Calculated properties

r2SCAN meta-GGA predicts that W in place of Ni at the interface of NiSi0.5Ge0.5(10-1) on Si0.5Ge0.5(111) (1.88×10¹⁴ per cm²) (remark: a nearly equal site gives another shift; an idealized interface; this method failed its lab check) has a ΔE (substituting for Ge in bulk Si₀.₅Ge₀.₅, relative to the main interface site) of 3.10 eV, a ΔE (substituting for Si in bulk Si₀.₅Ge₀.₅, relative to the main interface site) of 3.05 eV, a site energy when replacing nickel in the second atomic layer of NiSi₀.₅Ge₀.₅, with the main interface site taken as zero of 0.00 eV and a ΔE (substituting for Ni in bulk NiSi₀.₅Ge₀.₅, relative to the main interface site) of 0.74 eV. r2SCAN meta-GGA gives Pt in place of Ti at the interface of TiSi(111) on Si(001) (1.12×10¹⁴ per cm²) (remark: another sort of site lies lower; a nearly equal site gives another shift; an idealized interface; this method failed its lab check) an energy difference ΔE for Si-site substitution in bulk-like Si, measured from the main interface site of 1.37 eV, an energy difference ΔE for Si-site substitution in the first Si atomic layer, measured from the main interface site of -0.96 eV, a site energy when replacing titanium in the second atomic layer of TiSi, with the main interface site taken as zero of 0.00 eV, an energy of the impurity replacing Ti in the third atomic layer of TiSi with respect to the main interface site of 1.05 eV and a ΔE (substituting for Ti in bulk TiSi, relative to the main interface site) of 1.11 eV.